Calculated properties

time-dependent LDA gives Na3SrAu (Pmmn) a main EELS peak energy (TDDFT) of 5.9 eV.
time-dependent LDA predicts that LiBS2 (I-42d) has a main EELS peak energy (TDDFT) of 20.8 eV.
time-dependent LDA predicts that AlBeTc₃Si₄ (Imm2, no. 44) has a main EELS peak energy (TDDFT) of 21.7 eV.
time-dependent LDA gives WC-type MoC a main EELS peak energy (TDDFT) of 27.7 eV.